Computed values

| Formula | Symmetry | Case | Method | Remark | Result |
|---|---|---|---|---|---|
| GaAlS2F2 | No. 6 | - | PET-MAD-S 1.6+D3(BJ) (machine-learned potential) | - | energy of mixing from GaSF and AlSF in the P3m1 structure -1.540 meV/atom |
| Na2HSI | No. 11 | neutral iodine monovacancy, 40-atom supercell | r²SCAN | - | mean outward shift of the defect site's first shell of neighbours -0.057 Å; largest shift of a host atom 0.115 Å |
| NiMn2Cr | No. 225 | vanadium substituting for chromium, 1/8 substitution | PBEsol+DMFT | - | largest lasting moment of a d shell in the paramagnet 1.868 μB; largest instantaneous moment of a d shell 2.671 μB |
| K5HBr4 | No. 139 | - | PET-OMat-S+D3(BJ) (machine-learned potential) | - | elastic constant C44 5.15 GPa; Poisson's ratio (Hill average) 0.257; longitudinal speed of sound in a polycrystal 3.163 km/s; transverse speed of sound in a polycrystal 1.810 km/s; elastic Debye temperature 185.4 K |
| Ga5AlIn2B2P10 | No. 8 | - | r²SCAN | - | hole mass (harmonic mean over directions) 0.293 m_e |
| Ga6ZrMg | No. 123 | neutral zirconium monovacancy, 32-atom supercell | LDA | - | density of states within about 0.4 eV of the Fermi level 0.398 states/eV per atom |
| Y3Pd | Pnma | (100) surface, 10.4 Å film | PBEsol | - | surface energy 1.22 J/m² |
| Al2Ga5InAs8 | No. 160 | - | LDA | - | theoretical gap between filled and empty levels 0.020 eV |
| Co3Si (0 1 0) | No. 63 | 7.3 Å slab | HSE06 | doubtful | work function 4.27 eV |
| AlCu4Sc | No. 216 | zinc substituting for aluminum, 1/4 substitution | LDA | - | density of states within about 0.4 eV of the Fermi level 0.359 states/eV per atom |
| AuCuIn2Sn4 | P3m1 | neutral In-on-Cu antisite, 32-atom cell | r²SCAN | doubtful: the cell, or its vacuum, may be too small for this result | density of states within about 0.4 eV of the Fermi level 0.402 states/eV per atom |
| AlY2N3 | No. 12 | - | PBEsol | - | shear modulus (Hill average) 92.47 GPa; Young's modulus (Hill average) 231.2 GPa; Poisson's ratio (Hill average) 0.250; longitudinal speed of sound in a polycrystal 7.139 km/s; transverse speed of sound in a polycrystal 4.121 km/s; elastic Debye temperature 586.2 K |
| Sn3CaSe4 | No. 221 | - | HSE06 | - | volume 27.0 Å³ per atom |
| CaBi2O4 | R-3m | sheet, 1 layer | rev-vdW-DF2 | - | formation energy -1.81 eV per atom |
| GaRu2V2 | No. 63 | - | PET-MAD-S 1.6 (machine-learned potential) | - | lowest optical phonon at the zone centre (negative if imaginary) 78.97 cm⁻¹ |
| Ni5Cr | No. 38 | - | PBEsol+DMFT | - | largest lasting moment of a d shell in the paramagnet 0.853 μB; largest instantaneous moment of a d shell 2.243 μB; mass enhancement of the quasiparticles 1.835 |
| pyrite platinum diphosphide | - | neutral platinum monovacancy, in the phosphorus-rich limit, using a cell of 24 atoms | PET-OMat-S+D3(BJ) (machine-learned potential) | - | formation energy 3.99 eV |
| MnTiO4 (1 0 0) | No. 119 | 7.4 Å slab | vdW-DF-C09 | - | largest spin moment on one atom 2.617 μB |
| NaH3N2C2O3 | No. 11 | arsenic substituting for oxygen (site 1 of 3), 1/12 substitution | HISS | - | theoretical widest gap near the Fermi level 1.943 eV; theoretical gap between filled and empty levels 1.943 eV; net spin moment of the cell 1 μB; largest spin moment on one atom 0.248 μB |
| Co4Zr3Hf3Si6 | No. 38 | iron substituting for cobalt (site 2 of 2), 1/12 substitution | PBEsol | - | density of states within about 0.4 eV of the Fermi level 0.753 states/eV per atom |
| Ba2SrCa | F-43m | neutral Ba-on-Sr antisite, 32-atom cell, from the pure elements | optB88-vdW | doubtful: it includes the strain energy of another functional's geometry | formation energy -0.01 eV |
| GaIn4Te3Se2 | No. 166 | - | HSE06 | - | theoretical band gap 0.00 eV |
| Cd2MgCl6 | No. 12 | sheet, 1 monolayer | HSE06+D3 | - | mean distance to the nearest neighbour 2.570 Å; height between the outermost atoms 2.917 Å; lattice constant a 3.777 Å; lattice constant b 19.73 Å |
| BiIrBa2N | No. 123 | - | rev-vdW-DF2 | - | density of states within about 0.4 eV of the Fermi level 0.399 states/eV per atom |